DFT results

- Im-3m Li(110) on P4/mbm V3B2(110), fit 4: r2SCAN+rVV10 work of separation 2.68 J/m2, shortest interatomic distance across the interface 2.21 Å, contact potential difference Φ(Li) − Φ(V3B2) -2.09 eV
- Pt(111) contact on La2Pd2O5(110): r2SCAN+rVV10 with HSE06 band edges (remark: this method failed a lab check: a barrier's change between two metals on one substrate) Schottky barrier to the conduction band 1.23 eV, Schottky barrier to the valence band 1.63 eV
- I-42d AgInSe2(110) on F-43m InAs(110): r2SCAN+rVV10 with HSE06 band edges valence band offset of AgInSe2 with respect to InAs -0.459 eV, conduction band offset of AgInSe2 with respect to InAs 0.133 eV
- R-3m Bi4Se3(0001) on Fm-3m TiN(100): r2SCAN+rVV10 work of separation 0.653 J/m2, shortest interatomic distance across the interface 2.86 Å, contact potential difference Φ(Bi4Se3) − Φ(TiN) 1.83 eV
- R-3c GaF3(01-12) on C2/m MgV2O6(001): r2SCAN+rVV10 work of separation 0.684 J/m2, shortest interatomic distance across the interface 1.92 Å, interfacial dipole 1.86 eV
- AlGaP (81.25% Al)/AlP interface, (001) orientation, at the in-plane lattice constant of Al0.8125Ga0.1875P: HSE06 + spin-orbit coupling conduction band offset of AlP with respect to Al0.8125Ga0.1875P -0.103 eV, valence band offset of Al0.8125Ga0.1875P with respect to AlP 0.0999 eV, calculated band gap E_g of Al0.8125Ga0.1875P 2.24 eV, calculated band gap E_g of AlP 2.24 eV
- Pt2Si on top of Si(001): r2SCAN energy per unit interface area 0.637 J/m2
- Si0.6Nb0.4O1.6N0.4/GaN heterojunction: r2SCAN (remark: a learned potential made the glass) density of the dielectric 3.06 g/cm3, high-frequency dielectric constant of the insulator 3.27
- Ti(10-11)/1L-SnSe junction: r2SCAN+rVV10 with HSE06 band edges (remark: the sheet didn't stay whole; this method failed a lab check: a barrier's change between two contacts, against spectra) Schottky barrier to the conduction band 0.561 eV, Schottky barrier to the valence band 0.984 eV
- ZrSiS(001) on a SrRuO3(101) substrate: r2SCAN+rVV10 work of separation 0.977 J/m2, shortest interatomic distance across the interface 2.41 Å, contact potential difference Φ(ZrSiS) − Φ(SrRuO3) 0.0384 eV
- P4/mbm V3B2(100) on Cmcm ZrSi2(021), fit 4: r2SCAN+rVV10 work of separation 4.07 J/m2, shortest interatomic distance across the interface 1.94 Å, contact potential difference Φ(V3B2) − Φ(ZrSi2) -1.22 eV
- Co2MnSi(110) on an In(001) substrate, lattice match 2: r2SCAN+rVV10 work of separation 1.95 J/m2, shortest interatomic distance across the interface 2.56 Å, contact potential difference Φ(Co2MnSi) − Φ(In) 0.748 eV